formula & space group & functional & remark & incompressibility [GPa] \\
\hline
orthorhombic Ir2Ni10CuAu3 & Pmmm, #47 & SevenNet-l3i5 (machine-learned potential) & - & 198 \\
rhombohedral Ca2LaN2 & R-3m, #166 & GGA-PBEsol & - & 49 \\
YScCu2Ga2 & P-3m1 & PET-MAD-S 1.6 (machine-learned potential) & - & 85 \\
monoclinic Mn3Zn2Ga2 & C2/m, #12 & PET-OMat-S (machine-learned potential) & - & 82 \\
trigonal InGaSeTe & P3m1, #156 & rVV10 & doubtful: it relaxed to a cell whose proportions differ from the given one's by over 8% & 28 \\
orthorhombic ScCo2Zn & Cmcm, #63 & MACE-MPA-0 (machine-learned potential) & - & 127 \\
rhombohedral CrTi2ZrN4 & R3m, #160 & r²SCAN & - & 270 \\
Ag4CuNi4 & C2/m & EAM (force field) & - & 110 \\
tetragonal Li2CdSiSe4 & I-42m, #121 & PET-OMAD-S (machine-learned potential) & - & 37 \\
In2Al2GaP3S3 & Pmm2 & GGA-PBEsol & - & 47 \\
monoclinic Ni7Zn3 & C2/m, #12 & GGA-PBEsol & - & 194 \\
MgNi6In5 & C2/m & SevenNet-l3i5 (machine-learned potential) & - & 118 \\
rhombohedral Sc2AsS & R-3m, #166 & GGA-PBEsol & - & 99 \\
orthorhombic MoRu2Ni2 & Fmm2, #42 & MACE-MPA-0 (machine-learned potential) & - & 252 \\
monoclinic Ba2Fe3CuGa10 & Cm, #8 & PET-OMat-S (machine-learned potential) & - & 52 \\
orthorhombic HgZn4S3Se2 & Imm2, #44 & GGA-PBEsol & - & 69 \\
orthorhombic Nb2VIr5 & Amm2, #38 & GGA-PBEsol & - & 310 \\
NiAuSn4 & P21/c & GGA-PBEsol & - & 78 \\
trigonal ordered GaTe0.375Se0.625 & P3m1, #156 & MACE-MPA-0+D3(BJ) (machine-learned potential) & - & 34 \\
tetragonal Sc2Pt2In & P4/mbm, #127 & PET-OMat-S (machine-learned potential) & - & 111 \\
monoclinic GaAl3As2PBi & Cm, #8 & GGA-PBEsol & - & 65 \\
rhombohedral Ba3Au & R-3m, #166 & GGA-PBEsol & - & 12 \\
hexagonal Ca3WN3 & P63/m, #176 & r²SCAN & - & 63 \\
monoclinic In2Cu2Sn & C2/c, #15 & GGA-PBEsol & - & 76 \\